First-principles data

DFT-r2SCAN gives monoclinic ScP3O9 [Cc] (300 K) a κ_lat of 2.1 W m⁻¹ K⁻¹, a lattice thermal conductivity κ_pure of isotopically pure material of 2.1 W m⁻¹ K⁻¹, a κL at 100 nm grain size of 1.7 W m⁻¹ K⁻¹, a thermal diffusivity due to phonons of 1.1 mm²/s and a heat-capacity-weighted anharmonic phonon linewidth as a percentage of frequency of 2.3. DFT-r2SCAN predicts that tetragonal SrAuIn6 [P4/mmm] has a size of the Au NMR quadrupolar coupling CQ of 54.6 MHz and a highest zero-field quadrupole resonance frequency of the Au nuclei of 27.3 MHz. DFT-r2SCAN predicts that the 197Au Mössbauer resonance in tetragonal SrScAu2 [P4/mmm] has a gold quadrupole splitting Δ of -0.82 mm/s, an electric field gradient Vzz at Au of -7.70 ×10²¹ V/m² and an electric field gradient asymmetry η at the gold nucleus of 0.00. r2SCAN+SOC predicts that hole transport in orthorhombic Y(NH3)(BH4)3 [Cmc21] has a maximum PF/τ at 600 K of 26 ×10¹⁰ W/(m K² s) and a maximum PF/τ at 900 K of 30 ×10¹⁰ W/(m K² s). r2SCAN+SOC gives tetragonal Ni4Pd5Ag [P4/mmm] a MCA constant of -0.40 MJ/m³ and an E_MAE of -0.084 meV per magnetic atom. r2SCAN+rVV10 predicts that a neutral silicon-site vacancy in tetragonal Cu2MgSiTe4 [I-42m] (Si-rich limit) (remark: ends as Cu on Si's site, 4.2 Å from a vacancy of Cu) has a change in total magnetization of 0.0 Bohr magnetons. r2SCAN with HSE06 band edges gives chlorine on the oxygen site in double perovskite Ca3WO6 (Wyckoff site 4e at 0.26, 0.73, 0.43, growth conditions giving the lowest defect formation energy) (remark: further charges may be stable) a formation energy with the Fermi level at midgap of 0.26 eV. r2SCAN+U shifted to the HSE06 gap gives triclinic V4(P4O13)(PO4)(P2O7) [P-1] a coefficient of direct absorption for 589 nm light of 8.8 per μm. DFT-r2SCAN gives monoclinic Co(IO3)2 [P21] an O a-axis RMS displacement at 298 K of 0.110 Å, an rms displacement of O along the b axis at 298 K of 0.130 Å and an rms displacement of O along c at 298 K of 0.113 Å. r2SCAN with HSE06 band edges gives W on Sb's site in InSbO4 [P21/c] (in the growth that favours it most) (remark: further charges may be stable) a formation energy with the Fermi level at midgap of -1.13 eV. DFT-r2SCAN gives tetragonal PtTiO4 [I41md] an rms displacement of Pt along c at 298 K of 0.044 Å, a 298 K rms displacement ⟨u_⊥c²⟩^(1/2) of platinum atoms of 0.048 Å, an rms displacement of Ti along c at 298 K of 0.064 Å, a 298 K rms displacement ⟨u_⊥c²⟩^(1/2) of titanium atoms of 0.073 Å, an rms displacement of O along c at 298 K of 0.061 Å and a 298 K rms displacement ⟨u_⊥c²⟩^(1/2) of oxygen atoms of 0.077 Å. r2SCAN+rVV10 with HSE06 band edges gives tetragonal CaO2(001)/orthorhombic Na2PtO2(001) (remark: this method missed its lab check) a conduction-band edge of CaO2 above that of Na2PtO2 of 0.33 eV. r2SCAN+SOC predicts that Sr4ZrN4 [P-1] (remark: The undoped crystal's own electrons and holes change the coefficient by 10 μV/K or more up to 10¹⁸ per cm³ at 900 K, and the second set's often at heavier doping and lower temperature too. Those values hang on the gap, and on giving electrons and holes the same relaxation time. r2SCAN usually makes a gap too narrow. HSE06 gives these bands a gap of 1.76 eV) has a σ/τ (undoped, 600 K) of 3.2e-05 ×10¹⁸ per Ω m s. r2SCAN+SOC gives monoclinic VFePt3 [C2/c] an orbital moment μL of Fe for b-axis magnetisation of 0.071 Bohr magnetons, a m_orb(V) for M ∥ [1 0 0.79] of -0.031 Bohr magnetons and a m_orb(Fe) for M ∥ [1 0 0.79] of 0.067 Bohr magnetons. r2SCAN with HSE06 band edges predicts that molybdenum on the vanadium site in monoclinic V2WO8 [Cm] (2a position (0.38, 0, 0.21), optimal growth conditions for forming this defect) (remark: further charges may be stable) has a formation energy with the Fermi level at midgap of -1.27 eV. DFT-r2SCAN gives TiY on amorphous SiO2 (remark: a learned potential made the glass; the effective work function missed its lab check) a work per unit area to separate the interface without relaxation of 2.524 J/m². DFT-r2SCAN predicts that tetragonal YTiSb [I4/mmm] has a paramagnetic Curie temperature θp of -18 K. DFT-r2SCAN predicts that orthorhombic LaAu2Al5 [Immm] has a size of the Au NMR quadrupolar coupling CQ of 15.9 MHz and a highest zero-field quadrupole resonance frequency of the Au nuclei of 8.20 MHz. r2SCAN+SOC predicts that cubic Zn3MnS4 [P-43m] has a manganese orbital moment m_orb for S ∥ a of 0.005 Bohr magnetons and an orbital moment μL of Mn for b-axis magnetisation of 0.005 Bohr magnetons. r2SCAN+SOC predicts that hole transport in monoclinic ordered SnSe0.25S0.75 [Pm] (remark: The undoped crystal's own electrons and holes change the coefficient by 10 μV/K or more up to 10¹⁸ per cm³ at 900 K, and the second set's often at heavier doping and lower temperature too. Those values hang on the gap, and on giving electrons and holes the same relaxation time. r2SCAN usually makes a gap too narrow. HSE06 gives these bands a gap of 0.99 eV) has a maximum PF/τ at 600 K of 18 ×10¹⁰ W/(m K² s). r2SCAN+SOC predicts that holes in ZrSnTe4 [Cmc21] (remark: The undoped crystal's own electrons and holes change the coefficient by 10 μV/K or more up to 10¹⁹ per cm³ at 600 K and up to 10²⁰ at 900 K, and the second set's often at heavier doping and lower temperature too. Those values hang on the gap, and on giving electrons and holes the same relaxation time. r2SCAN usually makes a gap too narrow. HSE06 gives these bands a gap of 0.50 eV) has a peak τ-scaled power factor σS²/τ at 900 K under the constraint abs(S) ≥ 100 μV K⁻¹ of 13 ×10¹⁰ W/(m K² s). r2SCAN+SOC gives tetragonal TiV4Mn5 [P4/mmm] a MCA constant of -0.0098 MJ/m³ and an E_MAE of -0.0009 meV per magnetic atom. DFT-r2SCAN predicts that Na4PtO4 [C2/m] has a net magnetic moment μ of 0.0 μB per atom. r2SCAN+SOC gives tetragonal CrRu5Al4 [P4/mmm] a chromium orbital moment m_orb for S ∥ a of 0.003 Bohr magnetons.